Calculated properties

| crystal | symmetry | case | theory | remark | result |
|---|---|---|---|---|---|
| amorphous In-Zn oxide (In:Zn = 1:3) | - | Zn atom (bonded to 4 O; 3.96 Å from the defect) at interstitial H (charge -1; as a hydroxyl; nearest metals Zn at 2.4 Å, Zn at 2.9 Å, In at 2.9 Å, Zn at 2.9 Å and In at 3.0 Å) | r²SCAN | such values missed their lab check; a learned potential made the glass; it may ionize in a larger cell; metals trap two of the electrons, and in HSE06 such forms are almost never as stable as charge +1; includes a lasting rearrangement of the glass; the sign means little, as η is near 1 | ⁶⁷Zn quadrupole coupling constant (C_Q) -16.8 MHz; asymmetry ηQ of the quadrupole coupling tensor 0.94 |
| bilayer of BiTeBr (Te-Bi-Br from the bottom) in AbC BaC stacking | - | site order: bottom to top, uppercase = anion | optB86b-vdW | not checked against measurements | VBM relative to the vacuum level above -6.627 eV; CBM energy referenced to the top-surface vacuum level -5.614 eV |
| TaC | Fm-3m | self-supporting film (orientation (110), thickness 0.63 nm), number of atomic layers N = 4 | r²SCAN | this method missed its lab check on elements' work functions | work function Φ 4.15 eV |
| bromellite (BeO) | - | H interstitial defect (H_i), net spin moment: 0 μB for charge +1, 1 μB for charge 0, metastable defect configuration for charge +1 | DD-r2SCAN | one charge is never the lowest (negative U); one vibration describes it poorly; the carrier changes its orbital on the way; from an extrapolated curve; such barriers missed their lab check, and real ones can be far lower | classical electron capture barrier at charge +1 from the configuration coordinate diagram 0.01 eV |
| (100) surface of β-ZrF4 | - | ligand transfer F* + B(CH3)3 → CH3* + BF(CH3)2, which hands CH3 to a top Zr atom (originally bonded to 6 F), periodic surface cell, 1.54 nm² in area | transition-state theory on r2SCAN+rVV10 | this method missed its lab check on barriers; a lower path may exist; the products lie above the transition state | log10 of the pseudo-first-order rate constant in s⁻¹ per free site, from the gas at 1 Torr and 150 °C -2.8; log10 of the pseudo-first-order rate constant in s⁻¹ per free site, from the gas at 1 Torr and 250 °C -2.4; log10 of the pseudo-first-order rate constant in s⁻¹ per free site, from the gas at 1 Torr and 350 °C -2.1; log10 of the rate constant (s⁻¹) from the adsorbed state at 150 °C 5.4; log10 of the rate constant (s⁻¹) from the adsorbed state at 250 °C 6.4; log10 of the rate constant (s⁻¹) from the adsorbed state at 350 °C 7.1 |
| polar Pca2₁ phase of HfO2 with 6.25 cat.% La and 6.25 cat.% Nb | - | on a (001) polar-phase template at 0% epitaxial strain, in its own energetically favored orientation, one Hf28La2Nb2O64 quasirandom configuration | DFT-LDA | not checked against measurements | film energy relative to the polar orthorhombic phase (Pca2_1) film 0.0 meV per formula unit |
| reaction Mo(PhMe)2* → Mo(cyclo[C(CH2)CHCHCHCHCH])(PhMe)* + H* on Mo(110) precovered with 9.1 CO per nm² | - | slab area 1.75 × 10⁻¹⁴ cm² per cell | harmonic transition-state theory on RPBE//rev-vdW-DF2 | may be too fast, as any rise to the separated fragments isn't counted; the reactant is unbound in this method, so this means little | log10 kf(200 °C) in s⁻¹ 10.6; log10 kf(300 °C) in s⁻¹ 11.0; log10 kf(400 °C) in s⁻¹ 11.4 |
| Ta_6 cluster on α-cristobalite SiO2(101) (2.4 OSiMe3/nm², 2.4 OH/nm²) | - | most favorable adsorption geometry found, cluster unreacted with the surface | r2SCAN+rVV10 | this method missed its lab check; may include a change of the surface itself; an atom lies within the surface; rests on an intact structure that is metastable against reacting with the surface | formation energy per atom with respect to bulk metal 3.18 eV; binding energy per atom relative to free atoms (positive = bound) 5.12 eV; energy cost of dividing into two surface-bound clusters with 4 and 2 atoms 6.58 eV; energy cost of dividing into two surface-bound clusters with 3 and 3 atoms 7.02 eV |
| SnO2 | P42/mnm | rutile structure, shear on the (110) plane in the [001] direction, remaining stresses relaxed to zero | r²SCAN | - | interatomic distance of the most elongated Sn-O neighbor pair at 17.5% applied shear strain 2.120 Å; interatomic distance of the most elongated Sn-O neighbor pair at 21% applied shear strain 2.149 Å; interatomic distance of the most elongated Sn-O neighbor pair at 24.5% applied shear strain 2.190 Å; interatomic distance of the most elongated Sn-O neighbor pair at 28% applied shear strain 2.247 Å; interatomic distance of the most elongated Sn-O neighbor pair at 31.5% applied shear strain 2.322 Å |
| a-InGaZnO (In:Ga:Zn = 3:2:1) | - | O vacancy (charge 0) | r²SCAN | not checked against measurements; a learned potential made the glass; with the core hole its sign may differ; some sites may ionize in a larger cell; some sites aren't minima in HSE06; some sites include a lasting rearrangement of the glass | mean of 32 per-site averages of the initial-state O 1s XPS binding energy shift for oxygen within 4 Å of the defect, with respect to the same atoms in its absence 0.03 eV; initial-state O 1s ⟨EB(with defect) − EB(without defect)⟩ over the same O atoms within 4 Å of the defect (minimum of 32 sites) -0.10 eV; initial-state O 1s BE shift (avg. over O within 4 Å of the defect vs. same atoms without it, max. of 32 sites) 0.27 eV; scatter (1σ) of the initial-state O 1s binding-energy shift among 32 sites, each averaged over the O within 4 Å of the defect, relative to the same atoms without it 0.09 eV |
| the reaction SiCl4* → SiCl3* + Cl* on Si-terminated NiSi2(111) precovered with 5.2 CH2CHCH2 per nm² | - | 1.15 nm² cell | harmonic transition-state theory on RPBE//rev-vdW-DF2 | the surface itself rearranges; the layer has a lower arrangement that the search missed; the search may have missed a lower arrangement of the layer; the barrier may be too low, as DFT didn't follow the whole path; may be too fast, as any rise to the separated fragments isn't counted; the reactant is unbound in this method, so this means little | log10 kf(200 °C) in s⁻¹ -17.2; log10 kf(300 °C) in s⁻¹ -11.9; log10 kf(400 °C) in s⁻¹ -8.2 |
| diamond cubic Si | Fd-3m | Pt on Si's site next to S on Si's site, charge +1, spin 1/2, about C1 symmetry, nucleus: Si with 3 Si at 2.34 to 2.37 Å and 1 Pt at 2.35 Å, 2.35 Å from the atom with the most spin | PBEsol on HSE06 geometries | - | spin density integrated over the atom's Voronoi cell 0.119 electrons |